| Compound | Space group | Functional | Remark | Bulk over shear modulus | Longitudinal sound speed [km/s] | Transverse sound speed [km/s] | Mean sound speed [km/s] | Debye temperature [K] | Minimum lattice thermal conductivity [W/(m K)] |
|---|---|---|---|---|---|---|---|---|---|
| Y2Pt3Al9 | C2/c, no. 15 | r²SCAN | metallic, and in good metals electrons carry most of the heat | 1.53 | 5.80 | 3.43 | 3.80 | 442 | 1.1 |
| HfNbSe4 | C2/m, no. 12 | r²SCAN+rVV10 | metallic, and in good metals electrons carry most of the heat | 1.39 | 3.33 | 2.02 | 2.23 | 232 | 0.50 |
| FePO4 | Cmcm, no. 63 | r²SCAN+U | - | 1.52 | 7.35 | 4.35 | 4.82 | 648 | 1.8 |
| Y2MgNi3Ge4 | P-4m2 | r²SCAN | metallic, and in good metals electrons carry most of the heat | 1.99 | 5.31 | 2.91 | 3.25 | 377 | 0.94 |
| Ti2Mo2C3 | C2/m, no. 12 | r²SCAN | metallic, and in good metals electrons carry most of the heat | 1.52 | 8.11 | 4.80 | 5.32 | 706 | 2.0 |
| pyrite-type GeN2 | Pa-3 | r²SCAN | - | 1.10 | 9.64 | 6.18 | 6.79 | 989 | 2.9 |
| BaGd2Te4 | Pnma, no. 62 | r²SCAN+rVV10 | - | 2.03 | 3.33 | 1.82 | 2.03 | 183 | 0.36 |
| La3AuGeS7 | P6_3, no. 173 | r²SCAN | - | 1.95 | 4.54 | 2.50 | 2.79 | 290 | 0.65 |